Ca2Zr10Bi2N5 (I-4m2) by r²SCAN -> enthalpy of formation -1.28 eV per atom
(100) LiLuHf<sub>4</sub>Zr<sub>15</sub>O<sub>39</sub> surface (No. 1) by r²SCAN -> surface energy per unit area 1.29 J/m2
(100) Rh<sub>2</sub>Ir<sub>2</sub>Si<sub>3</sub>As surface (No. 14) by r²SCAN -> WF 5.03 eV
Cs<sub>2</sub>Te<sub>2</sub> (No. 64) by G0W0 with spin-orbit coupling -> calculated E<sub>gap</sub> 2.85 eV
Cu<sub>3</sub>PS<sub>4</sub> (No. 31) by DD-r2SCANH with spin-orbit coupling -> calculated E<sub>gap</sub> 2.16 eV
AcBi<sub>12</sub>Sc<sub>11</sub>O<sub>36</sub> (No. 1) by HSE -> calculated E<sub>gap</sub> 3.48 eV
(10-11) ScSbO<sub>3</sub> surface (No. 160) by r²SCAN (remark: may be polar) -> surface energy per unit area 1.42 J/m2
Er<sub>8</sub>Os<sub>5</sub>Cu<sub>3</sub> (No. 123) by r²SCAN -> bulk modulus B 122 GPa